Calculated properties

ωB97M-V//r²SCAN+rVV10 predicts that the reaction N-H* + HfCl4 → N-HfCl3* + HCl on β-phase Si3N4(0001) covered by 6.0 OH and 6.0 NH per nm² (1.50 nm² of surface per supercell) (remark: r2SCAN+rVV10 missed its lab check on barriers; a higher saddle may lie on the way; a lower path may exist; other bonds change too; the slab has a lower form) has an apparent barrier (transition state vs. separated reactants) of 1.02 eV.